Calculated properties

Task: estimate the harmonic transition-state theory on rev-vdW-DF2 result for Al–Cl bond cleavage in Al(CH3CH(CH2)CH3)3Cl* to give Al(CH3CH(CH2)CH3)3* and Cl* on the Al-terminated (110) surface of Al3Ti (remark: this method missed its lab check on barriers; only an estimate, as no saddle converged).
Answer: 200 °C forward rate constant, log10(k/s⁻¹) 7.5, 300 °C forward rate constant, log10(k/s⁻¹) 8.5, 400 °C forward rate constant, log10(k/s⁻¹) 9.2 and log10 of the site-normalized backward rate constant in s⁻¹ at unit coverages, 300 °C 9.8

Q: What does harmonic transition-state theory on RPBE//rev-vdW-DF2 give for the reaction Al(Me-amd)Cl* → Al(Me-amd)* + Cl* on Al-terminated θ-CuAl2(001) (Me-amd: N,N'-dimethylacetamidinate)?
A: The 200 °C forward rate constant, log10(k/s⁻¹) is 3.8, the 300 °C forward rate constant, log10(k/s⁻¹) is 5.5, the 400 °C forward rate constant, log10(k/s⁻¹) is 6.6 and the log10 of the site-normalized backward rate constant in s⁻¹ at unit coverages, 300 °C is 9.1.

Task: estimate the LDA on r2SCAN+rVV10 geometries result for a freestanding corundum-type Al2O3 (α phase, R-3c) nanosheet with (10-10) faces and a thickness of 9 cation layers (clean slab, indexed to a 4.8 × 4.8 × 13.0 Å bulk cell) (remark: not checked against measurements).
Answer: surface energy γ (mean of both faces) 2.6 J/m^2, energy relative to the bulk α (corundum, R-3c) phase 555.7 meV per cation and absolute vacuum-level difference between the two surfaces 0.00 eV

Q: What does r2SCAN meta-GGA give for the (110) surface of CdTe (F-43m) (18.5 Å slab, relaxed in the 1×1 cell, cut between atomic planes 2.32 Å apart, with Cd and Te outermost on both sides, for the Cd atom 0.80 Å below the outermost atom)?
A: The outward relaxation relative to the bulk-terminated position is -0.59 Å, the in-plane shift Δr∥ from the bulk lattice site is 0.49 Å, the QTAIM atomic charge is 0.56 e and the nearest Cd–Te separation is 2.777 Å.

Task: estimate the HSE06 (partly with r2SCAN force constants) + T-matrix and Boltzmann transport result for germanium-site bismuth (Bi_Ge) in zinc-blende Ge0.5Si0.5 (ordered model, q = +1, n_def = 1×10²⁰ cm⁻³, without phonon-carrier scattering) (remark: the same calculation in r2SCAN missed its lab check on dopants that give free carriers; the real, disordered material conducts heat much less well).
Answer: loss of lattice thermal conductivity (LTC) at room temperature 66 % and increase in inverse thermal conductivity at room temperature 15 m K/kW

Task: estimate the transition-state theory on rev-vdW-DF2//r2SCAN+rVV10 result for the reaction [C4H10N]H* + HfCp(NMe2)3 → [C4H10N]Hf(C5H5)(NMe2)2* + HNMe2 (HfCp(NMe2)3 = (cyclopentadienyl)tris(dimethylamido)hafnium) at a full inhibitor layer of butylamine (bound by BuNH2 → C4H11N*; 1.7 per nm²) on a-Si3N4 slab terminated by NH2 (4.3 nm⁻²) and NH (4.3 nm⁻²) (supercell area 1.16 nm², p_gas = 10 Pa) (remark: not checked against measurements; a product has no bond to the surface, and might desorb; an unconfirmed saddle; its edge-sharing tetrahedra may be unusually reactive; one patch of a glass that a learned potential made; other bonds change too; the slab has a lower form; with estimated vibrations).
Answer: log10(net TOF / s⁻¹) at 150 °C, without competing reactions -4.2, log10(net TOF / s⁻¹) at 250 °C, without competing reactions -4.1 and log10(net TOF / s⁻¹) at 350 °C, without competing reactions -4.0

Q: What does HSE06 ΔSCF on r2SCAN+rVV10 geometries give for an O atom (in C2H6InO3; bonded to O and In; accepting an H bond from O) of the adsorbed product of the step O-InMe2* + O3 → O-InMe(OOOMe)* (earlier: InMe3 binds at O-H and loses Me as CH4) on α-cristobalite SiO2 (101) with silanol number αOH = 4.9 nm⁻² (single silanols) (0.61 nm⁻² coverage) (remark: its lab check passed, but had no case like this; the product may have lower forms)?
A: The O 1s BE (vs. E_vac of the adsorbate-free surface, one-point calibration to experiment) is 537.99 eV and the O 1s binding energy shift relative to the substrate peak is 0.04 eV.

Q: What does HSE06 on r2SCAN geometries give for a Ga atom (bonded to 5 O at 1.86 to 2.02 Å) in amorphous oxide with a metal composition of In:Ga:Zn = 1:3:2 (sample 3, generated by quenching, no defect introduced) (remark: such values missed their lab check; a learned potential made the glass)?
A: The C_Q(⁷¹Ga) is 23.9 MHz.

Q: What does rev-vdW-DF2 give for CH3NHCHCH2 adsorbed on the Ru(0001) surface?
A: The change in zero-point energy upon adsorption is 0.01 eV, the adsorbate net charge from Bader charge analysis is -0.22 e, the ΔΦ (after minus before adsorption) at one adsorbate per 1.02 nm² is -1.20 eV and the harmonic ν_max of the adsorbate is 3289 cm⁻¹.

Task: estimate the RPBE on r2SCAN geometries result for interstitial Ag in amorphous TaN (atom relaxed after insertion at the largest voids, unweighted mean over sites) (remark: not checked against measurements; a learned potential made the glass; the glass settled further at some sites).
Answer: E_sol vs. bulk Ag 1.74 eV

Q: What does DFT (PBEsol) give for W_Si at the CoSi2(111)/β-Si3N4(0001) coincidence interface (Si-terminated CoSi2) (1 solute per 0.49 nm², 4:1 surface unit cell match, twist angle 0°, Si3N4 strain -1.2% and -1.2%) (remark: not checked against measurements; an idealized interface, with no sites tried inside the Si3N4)?
A: The min E_seg vs. substitutional solute in bulk CoSi2 (E_seg < 0: segregation favored) is -0.09 eV.

Q: What does r2SCAN meta-GGA give for N on O's site at the inversion domain boundary of the type IDB* on (10-10) in ZnO (P63mc) (charge -1) (remark: not checked against measurements)?
A: The E_seg at the site nearest the fault plane, negative for binding is 0.128 eV and the minimum segregation energy among sites near the fault, negative if attractive is -0.049 eV.

Task: estimate the LAK on r2SCAN geometries result for an O atom (bonded to 1 In, 1 Ga and 2 Zn; to 1 In, 1 Ga and 1 Zn without the defect; 2.76 Å from the defect) at interstitial H (charge -1; as H on metal; nearest metals Zn at 1.7 Å, In at 2.0 Å, Zn at 2.5 Å, Ga at 3.1 Å and Zn at 3.1 Å) in amorphous oxide with a metal composition of In:Ga:Zn = 1:1:2 (remark: such values missed their lab check; a learned potential made the glass; usually not the lowest form at this charge).
Answer: NQCC C_Q for ¹⁷O -2.20 MHz

Q: What does PBEsol ΔSCF on r2SCAN+rVV10 geometries give for a Br atom (bonded to Hf, and to 3 Mo of the surface; one of 2 alike) of intact adsorbed HfBr4 on adsorbate-free Mo (110) facet (0.89 nm⁻² coverage) (remark: not checked against measurements; partly dissociated, with a bond stretched by over 18%)?
A: The Br 3d5/2 core-electron binding energy shift (ΔCEBE) relative to Br bound to Hf in an isolated HfBr4 molecule once the adsorbate-free substrate's work function is added is -1.47 eV.

Task: estimate the PBE0-D4//rev-vdW-DF2 result for solid Zr(C8H14NO2)2(OtBu)2 (C8H14NO2 has SMILES CC1(C)COC(C(C)(C)[O-])=N1) (disordered molecular crystal modeled as ordered, space group P21/c, 4 formula units in the primitive cell) (remark: the same calculation in rev-vdW-DF2 missed its lab check on differences between like compounds).
Answer: sublimation energy at 0 K without ZPE 111.7 kJ mol⁻¹, approximate solid-to-gas enthalpy change at 298 K (static energy change − 2RT) 106.7 kJ mol⁻¹ and change in D4 dispersion energy on sublimation (static, gas minus crystal) 128.1 kJ mol⁻¹

Task: estimate the r2SCAN-D4//ωB97X-D3(BJ) result for the gas-phase ion-pair formation e⁻ + WPhCl5 → WPhCl4⁺ + Cl⁻ + e⁻ (remark: not checked against measurements).
Answer: thermodynamic energy threshold E_thr at 0 K 6.11 eV

Q: What does RPBE give for a gallium substitutional (Ga_Au) in Au (remark: the same calculation in PBEsol missed its lab check)?
A: The defect relaxation volume is -1.2 Å³, the slope of the defect formation energy versus biaxial strain in the (111) plane (tensile positive) is 5 meV/% and the strain derivative of the defect formation energy under uniaxial tension along [100] is 1 meV/%.

Q: What does r2SCAN+rVV10 give for a slab model of the monoclinic ZrO2 (011) surface (P21/c, free-standing, 8 cation layers) (εxx = εyy = -1.5%, clean slab) (remark: not checked against measurements)?
A: The interlayer separation Δz between cation planes 1 and 2 (plane 1 at the surface, two-face average) is 1.447 Å, the interlayer separation Δz between cation planes 2 and 3 (plane 1 at the surface, two-face average) is 2.169 Å, the interlayer separation Δz between cation planes 3 and 4 (plane 1 at the surface, two-face average) is 1.593 Å and the interlayer separation Δz between cation planes 4 and 5 (plane 1 at the surface, two-face average) is 2.145 Å.

Task: estimate the r2SCAN-D4//ωB97X-D3(BJ) result for the gas-phase ion-pair formation e⁻ + HfCp2F → HfCp2⁺ + F⁻ + e⁻ (remark: not checked against measurements).
Answer: thermodynamic energy threshold E_thr at 0 K 8.94 eV

Task: estimate the ωB97M-V result for the gas-phase reaction Cu(OiPr) → Cu(OH) + propene.
Answer: absolute value of the TS imaginary frequency 1296 cm⁻¹, interatomic distance between carbon and hydrogen in the transition state, for the bond that breaks 1.611 Å, interatomic distance between oxygen and carbon in the transition state, for the bond that breaks 1.593 Å and r‡(O···H), forming 1.108 Å

Task: estimate the r2SCAN meta-GGA result for Cl on O's site in amorphous InGaZnO4 of low density (5.24 g/cm³) (charge -1, as a chloride ion, with two electrons trapped near it, with Cl bonded to Zn at 2.49 Å, In at 2.70 Å) (remark: a learned potential made the glass; the ion has left its site, so it's more like an interstitial near a neutral vacancy; in a larger cell the conduction band may take its electrons).
Answer: highest harmonic wavenumber of the defect with the host atoms frozen 245 cm⁻¹ and Bader charge on that Cl atom -0.70 e

Task: estimate the optB88-vdW//rev-vdW-DF2 result for the dissociation of adsorbed HCOOH into adsorbed HCOO and H on CO-precovered Rh(111) (9.9 CO per nm²) (1.01 nm² surface supercell) (remark: the same calculation in rev-vdW-DF2 missed its lab check on clean surfaces' barriers; the barrier may be too high, as the path starts above the reactants' lowest state; any barrier to entering the layer is left out).
Answer: transition-state energy relative to the gas-phase reactant 0.00 eV

Task: estimate the scalar-relativistic r2SCAN result for the As + Sr system (two neutral atoms in free space) (lowest electronic state found, unrestricted calculation).
Answer: net number of unpaired electrons at 0.3 Å 1, net number of unpaired electrons at 0.35 Å 1, net number of unpaired electrons at 0.45 Å 1, net number of unpaired electrons at 0.5 Å 1, net number of unpaired electrons at 0.6 Å 3 and net number of unpaired electrons at 0.7 Å 1

Q: What does r2SCAN+rVV10 give for single Ta atom on free-standing ML 1H-WS2 with one empty S column (at the top of the penetration barrier)?
A: The atom–sheet distance, measured from the sheet's mid-plane is 0.00 Å, the Bader charge of Ta is 0.77 e, the Hirshfeld spin moment of Ta is 0.47 μB, the total magnetic moment is 1 μB, the closest Ta–W distance is 2.37 Å and the closest Ta–S distance is 2.65 Å.